DFT results

Calculations on tetragonal Cu24FeSn4W3S32 (I-42m, No. 121) with DFT-r2SCAN yield a shear modulus of 26 GPa and a Young's modulus of 71 GPa.

With learned potential, on a structure that it relaxed and DFT didn't, we obtain for the (0001) surface of hexagonal Ca2Co2I (P6_3/mmc, No. 194) (slab: large) an adsorption energy of H by a learned potential, on a structure that it relaxed and DFT didn't of -0.43 eV, an adsorption energy of S by a learned potential, on a structure that it relaxed and DFT didn't of -1.92 eV and an adsorption energy of H less that of S by a learned potential, on a structure that it relaxed and DFT didn't of 1.49 eV.